First-principles data

Sc3TiO6 (P2_1/m) by r2SCAN -> magnetic moment 0.00 μB per atom